Computed values

Q: What does DFT-HSE06 give for a substitutional Zn impurity at the Cu site (Zn(Cu)) in barium lanthanum copper oxide (BaLaCuO₄) (I4mm, no. 107) (1/5 substitution) (remark: doubtful: the average over energy may be far from the value at the Fermi level itself, and can even change the other way)?
A: The DOS near E_F (about ±0.4 eV) is 0.169 states/eV per atom.

Q: What does DFT-PBEsol give for a (010)-oriented surface of Rb₂ZrCl₄Br₂ (C2/m, no. 12) (14.5 Å thick)?
A: The E_vac − E_VBM is 6.95 eV.

Q: What does DFT-r2SCAN give for a substitutional Au impurity at the Pd site (Au(Pd)) (site 2 of 2) in Ti₃Pd₄Ag intermetallic (Pmma, no. 51) (1/16 substitution)?
A: The lattice parameter a is 9.159 Å, the b lattice parameter is 5.690 Å, the c-axis length is 4.775 Å, the average distance from the dopant site to its 12 nearest neighbors is 2.827 Å and the lattice volume change on a per-atom basis is 0.525 %.

Task: estimate the HISS result for a (11-20)-oriented surface of Eu₂O₂S (P-3m1, no. 164) (3.8 Å thick).
Answer: magnetization M 2.40 μB per atom

Q: What does DFT (LDA) give for a (110)-oriented surface of silver aluminate (I-42d, no. 122) (8.7 Å thick)?
A: The calculated VBM–CBM gap is 1.06 eV.
Measurements on bulk AgAlO2 (β, cristobalite type) find a band gap of 2.95 eV.

Task: estimate the DFT-PBEsol result for a substitutional Sc impurity at the Cd site (Sc(Cd)) in B1 cadmium sulfide (1/16 substitution) (remark: doubtful).
Answer: substitution energy -3.13 eV

Q: What does DFT-PBEsol give for sodium lutetium chloride (Na₃LuCl₆) (R-3, no. 148)?
A: The conduction-band effective mass is 0.41 m₀.

Q: What does DFT-PBEsol give for IrFe₃Ru₅ intermetallic (Imm2, no. 44)?
A: The calculated VBM–CBM gap is 0.00 eV.

Q: What does rVV10 give for copper silver rhodium iodide (CuAgRhI₆) (R3, no. 146)?
A: The DOS near E_F (about ±0.4 eV) is 0.794 states/eV per atom, the highest zone-center phonon frequency of the computed cell is 186.3 cm-1 and the enthalpy of mixing ΔH_mix from the R-3 end members Cu₂RhI₆ and Ag₂RhI₆ is 1.929 meV per atom.

Task: estimate the DFT-HSE06 result for a (001)-oriented surface of lanthanum vanadate (I4₁/a, no. 88) (8.9 Å thick).
Answer: average nearest-neighbor distance 1.825 Å, distance between the top and bottom atomic planes of the slab 7.695 Å and min. internuclear distance 1.672 Å

Task: estimate the DFT-PBEsol result for TiSnS₂Se₂ (Imm2, no. 44).
Answer: ΔH_f -0.76 eV per atom

Q: What does DFT-HSE06 give for LiFeSn2O6 (C2/c) (remark: not the ground state)?
A: The magnetization M is 0.50 μB per atom.